r²SCAN+rVV10 run on C10H14Cl4N4Zn (C2/c) finished: convex hull distance ΔE_hull = 166 meV/atom, E_coh = 4.47 eV atom⁻¹, crystal density = 1.76 g/cm^3
DFT-r2SCAN run on HfNb3C4 (Cmmm) (remark: metallic, and in good metals electrons carry most of the heat) finished: electronic contribution to the thermal conductivity (WF law, PBEsol, 300 K) = 34 W/m-K, bulk/shear modulus ratio = 1.40, longitudinal elastic wave velocity (vl) = 7.97 km s⁻¹, transverse sound velocity = 4.82 km s⁻¹, average sound velocity = 5.33 km s⁻¹, Debye temperature TD = 702 K, glass limit of κ_lat = 1.9 W/m-K
DFT-r2SCAN run on LaNiPdAs2 (P4/nmm) finished: EFG Vzz (La) = -1.97 ×10²¹ V/m², EFG asymmetry parameter η at the La site = 0.00, magnitude of CQ(La) = 9.79 MHz, maximum lanthanum nuclear quadrupole resonance (NQR) frequency = 2.10 MHz, EFG Vzz (Ni) = -0.57 ×10²¹ V/m², EFG asymmetry parameter η at the Ni site = 0.00
r²SCAN+U run on Ca2CoF6 (P21/c) finished: cell volume per atom = 14 A^3/atom
DFT-r2SCAN run on Sc3MgO (Cm) finished: elastic constant C46 = -17.5 GPa
DFT-HSE06 run on Ca7H12Cl2 (P-6) finished: calculated minimum direct energy gap = 5.01 eV, calculated Eg^SOC = 4.82 eV
DFT-r2SCAN run on Ti6Pd5Cu (Immm) finished: Ti–Pd nearest-neighbor distance = 2.72 Å, Ti–Cu nearest-neighbor distance = 2.75 Å
DFT-r2SCAN run on Ca2Hf7O16 (R-3) finished: EFG Vzz (Ca) = -0.97 ×10²¹ V/m², EFG asymmetry parameter η at the Ca site = 0.00, magnitude of CQ(Ca) = 0.952 MHz, maximum calcium nuclear quadrupole resonance (NQR) frequency = 0.204 MHz
DFT-r2SCAN run on La2Pt4As3P (P-4m2) finished: average Bader charge of La = 1.68 e, average Bader charge of Pt = -0.72 e, average Bader charge of As = -0.09 e, average Bader charge of P = -0.23 e
r²SCAN+U run on Na2Ni2B12O21 (C2/c) finished: magnetic moment per atom = 0.0 μB per atom
r²SCAN+rVV10 shifted to the HSE06 gap run on Ba2(CN2)BrCl (Cm) finished: static refractive index n(0) = 1.79, optical dielectric constant = 3.21, refractive index at a wavelength of 589 nm = 1.82, zero-frequency electronic birefringence Δn(0) = 0.220, 589 nm birefringence = 0.242, constringence = 35
r²SCAN+rVV10 run on Tl3RhF7 (P1) finished: calculated band-gap energy = 0.2 eV
DFT-r2SCAN run on Sr2YCu2GaO7 (Ima2) finished: average Bader charge of Sr = 1.61 e, average Bader charge of Y = 2.23 e, average Bader charge of Cu = 1.08 e, average Bader charge of Ga = 1.84 e, average Bader charge of O = -1.35 e
r²SCAN+rVV10 shifted to the HSE06 gap run on K2Hg3Sn2S8 (Aea2) finished: calculated absorption threshold measured from the band-gap energy = 0.91 eV, lowest photon energy with direct absorption coefficient α_dir ≥ 10 μm⁻¹ = 3.47 eV, direct absorption coefficient at 589 nm = 0.00 per μm, maximum theoretical PV efficiency for a 0.5-micrometer-thick absorber (direct absorption only) = 3.1 %
DFT-r2SCAN run on SrFeAl9 (P63/mmc) finished: real dielectric function ε1(633 nm) = -4.2, imaginary permittivity ε″ at 633 nm = 30
r²SCAN+U shifted to the HSE06 gap run on yttrium orthoferrite (P63cm) finished: refractive index for 589 nm light polarised normal to the c axis = 2.13, n (E ∥ c, λ = 589 nm) = 2.16
r²SCAN+rVV10 shifted to the HSE06 gap run on C34H28N6O2 (P-1) finished: lowest photon energy with direct absorption coefficient α_dir ≥ 1 μm⁻¹ = 4.02 eV, calculated absorption threshold measured from the band-gap energy = 0.10 eV, lowest photon energy with direct absorption coefficient α_dir ≥ 10 μm⁻¹ = 4.09 eV, direct absorption coefficient at 589 nm = 0.00 per μm, maximum theoretical PV efficiency for a 0.5-micrometer-thick absorber (direct absorption only) = 0.0 %
DFT-HSE06 run on KAg2BiCl6 (R3) finished: calculated minimum direct energy gap = 4.01 eV, calculated Eg^SOC = 2.99 eV, calculated spin-orbit-corrected direct band-gap energy = 3.03 eV
DFT-r2SCAN run on CrMnFe14 (Cmmm) finished: average Bader charge of Cr = 0.46 e, average Bader charge of Mn = 0.22 e, average Bader charge of Fe = -0.05 e
DFT-r2SCAN run on La2CuGa3 (P-6m2) finished: number of 4s electrons per gallium atom in filled states = 1.1, barycentre of the filled part of the Ga 4s band referenced to the Fermi energy = -6.48 eV, number of 4p electrons per gallium atom in filled states = 2.3, barycentre of the filled part of the Ga 4p band referenced to the Fermi energy = -2.05 eV
r²SCAN+rVV10 run on NbNiSe3 (P21/m) finished: N_3d(EF) of Ni in states/(eV·Ni atom) = 0.83, N_4d(EF) of Nb in states/(eV·Nb atom) = 0.38, N_4p(EF) of Se in states/(eV·Se atom) = 0.29
DFT-r2SCAN run on La2Au2Zn3 (C2/m) finished: DOS at the Fermi level (SOC included) = 0.51 per eV per atom
DFT-r2SCAN run on Sr4Nb2O9 (P1) finished: electron density-of-states effective mass = 1.9 mₑ, Nc at 300 K = 6.8e+19 cm⁻³, energy separation between the two lowest conduction bands = 0.12 eV, effective hole mass = 17 mₑ, valence band DOS mass = 9.6 mₑ, effective density of states at the valence band edge at 300 K = 7.4e+20 cm⁻³
r²SCAN+rVV10 run on YCuMnTe3 (Cmcm) finished: calculated minimum direct energy gap = 0.40 eV, calculated Eg^SOC = 0.22 eV